| formula | space group | case | functional | remark | result |
|---|---|---|---|---|---|
| AgHg2GaS4 | I-42m | Pb substituting for Ag, 1 in 4 | LDA | - | theoretical HOMO-LUMO energy gap ΔE_HL 0.000 eV |
| CaSnO3 | P21/c | N_O center (next to 1 Sn), 1-in-24 replacement | r2SCAN-L | - | total magnetic moment per cell 1 μB; highest spin moment of any atom 0.579 μB |
| ThCd2 | P6/mmm | (11-20) surface, 10.0 Å film | HISS | doubtful | average DOS within approximately ±0.2 eV of the Fermi level 0.680 states/eV per atom |
| clinopyroxene NaFeGe2O6 | - | (110) slab, film 13.1 angstroms in thickness | HISS | not the ground state | VBM depth below vacuum 8.83 eV |
| Ga2Al2NP3 | R3m | (11-20) slab, film 5.5 angstroms in thickness | PBEsol | - | surface formation energy 0.79 J/m² |
| Mn2CoGa | F-43m | Mg_Ga center, 1-in-8 replacement | PBEsol+DMFT | - | largest paramagnetic-state d-shell local moment at long times 3.258 μB; largest instantaneous d-electron local moment 3.486 μB |
| YNiAl3 | Pnma | (010) slab, film 8.0 angstroms in thickness | rev-vdW-DF2 | doubtful: it includes the strain energy of another functional's geometry | surface formation energy 1.66 J/m² |
| V2Ru | P-3m1 | (0001) slab, film 13.3 angstroms in thickness | PBEsol | - | average DOS within approximately ±0.2 eV of the Fermi level 0.949 states/eV per atom |
| CaCu3S3 | R-3 | - | HSE06 | - | average DOS within approximately ±0.4 eV of the Fermi level 0.464 states/eV per atom |
| BaGa2B2O7 | Cmcm | v_Ga^{0} center, 24-atom cell, chemical potentials of the pure elements | r2SCAN+D3(BJ) | doubtful: it includes the strain energy of another functional's geometry | formation energy 10.29 eV |
| FeB-type YCu | Pnma | Cu_i^{0} center, supercell size: 32 atoms, chemical potential limit: Cu-rich | r2SCAN+rVV10 | - | formation energy 1.07 eV |
| ZrIrRhIn | I-4m2 | Rh_Zr^{0} center, 32-atom host supercell | r2SCAN | - | average DOS within approximately ±0.4 eV of the Fermi level 0.338 states/eV per atom |
| Sr2NiSi3 | Pmm2 | Cu_Ni center, 1-in-4 replacement | PBEsol | - | average DOS within approximately ±0.4 eV of the Fermi level 0.408 states/eV per atom |
| Pt5S5Se4Te | P3m1 | S_Pt^{0} center (site 1 of 5), 45-atom host supercell | LDA | - | average DOS within approximately ±0.4 eV of the Fermi level 0.265 states/eV per atom |
| Sn2GeSiO8 | Imm2 | (100) slab, film 9.7 angstroms in thickness | HSEsol | - | theoretical E_g (direct) 3.088 eV |
| Pb2SnS2Te | P3m1 | Te_Pb^{0} center (site 2 of 4), 36-atom host supercell | HSE06 | - | theoretical widest band gap in the vicinity of the Fermi level 0.641 eV; theoretical HOMO-LUMO energy gap ΔE_HL 0.641 eV |
| Li2Ta5NbO16 | Pc | - | r2SCAN | - | maximum zone-centre vibrational frequency of the computational cell 923.0 cm^-1; excess enthalpy over a mechanical mixture of P21/c LiNb3O8 and P21/c LiTa3O8 -1.027 meV/atom |
| Sr2AuIn7 | P4mm | - | HSE06 | - | average DOS within approximately ±0.4 eV of the Fermi level 0.250 states/eV per atom |
| MgSc2MnO6 | R-3 | (11-20) surface, 7.9 Å film | r2SCAN+rVV10 | - | magnetic moment per atom 0.30 Bohr magnetons per atom |
| RuNi | P3m1 | (11-20) surface, 3.9 Å film | HSE06 | - | average DOS within approximately ±0.2 eV of the Fermi level 0.335 states/eV per atom; spin polarisation in the vicinity of the Fermi level -0.04 %; highest spin moment of any atom 1.625 μB |
| TiMo | Pmmn | (010) slab, film 8.9 angstroms in thickness | r2SCAN | - | average DOS within approximately ±0.2 eV of the Fermi level 1.036 states/eV per atom |
| MgCd2Hg2Te5 | R3m | (11-20) surface, 4.6 Å film | HSE06 | - | average nearest-neighbor distance ⟨d_NN⟩ 2.747 Å; z_max − z_min of the slab's atomic positions 2.826 Å; smallest interatomic separation 2.720 Å |
| MgYAu2Zn2 | P-3m1 | (11-20) surface, 6.7 Å film | LDA | - | E_vac − E_F 3.76 eV |
| IrCo4Ag3 | P3m1 | (11-20) slab, film 6.7 angstroms in thickness | PBEsol | - | surface formation energy 1.83 J/m² |
| Ge5S2Se2Te | Cm | (010) slab, film 3.9 angstroms in thickness | HSE06 | - | VBM depth below vacuum 5.25 eV |
| Ag3Cu7 | R-3m | Mn_Cu center (site 1 of 4), x_Mn = 4.76% | r2SCAN | - | lattice parameter along the a axis 2.696 Å; lattice constant c 64.34 Å; ⟨d⟩ from the doped site to its 12 NNs 2.634 Å; change in average atomic volume 0.826 % |
| TiCoNi2Al2 | Cmmm | (010) slab, film 12.4 angstroms in thickness | r2SCAN | - | E_vac − E_F 4.89 eV |
| Ag2NiGaF8 | Cmmm | - | HSE06 | doubtful: it includes the strain energy of another functional's geometry | enthalpy of formation -1.97 eV/atom |
| Cu6SeS3Cl4 | R3 | - | MACE-MPA-0 (machine-learned potential) | - | enthalpy of formation -0.27 eV/atom |
| KBiSe2 | R3m | (11-20) surface, 4.2 Å film | PBEsol+D3(BJ) | doubtful: it includes the strain energy of another functional's geometry | surface formation energy 0.55 J/m² |
| Pd3Au5 | Cmmm | - | PET-OMAD-S (machine-learned potential) | - | Debye temperature derived from elastic moduli 199.6 K |
| InGaZnO4 | R3m | Na_Ga center, 1-in-4 replacement | PBEsol | - | total magnetic moment per cell 2 μB; highest spin moment of any atom 0.251 μB |